Formula & Case & Method & Remark & Result \\
\hline
NO/Ti$_5$Si$_3$(0001), Si/Ti-terminated surface & in-plane cell area 1.44 nm² & rev-vdW-DF2 & not checked against measurements; the program warned about an electronic state & average E$_{ads}$ at 0.7 adsorbates/nm², negative for exothermic adsorption -4.75 eV; average E$_{ads}$ at 1.4 adsorbates/nm², negative for exothermic adsorption -4.74 eV; average E$_{ads}$ at 4.2 adsorbates/nm², negative for exothermic adsorption -3.63 eV; average E$_{ads}$ at 5.6 adsorbates/nm², negative for exothermic adsorption -3.33 eV; average E$_{ads}$ at 6.9 adsorbates/nm², negative for exothermic adsorption -3.12 eV \\
NO/Ir(100) & in-plane cell area 1.19 nm² & optB88-vdW//rev-vdW-DF2 & a forced packing, past saturation & average E$_{ads}$ at 14.3 adsorbates/nm², negative for exothermic adsorption -1.93 eV; average E$_{ads}$ at 15.1 adsorbates/nm², negative for exothermic adsorption -1.69 eV \\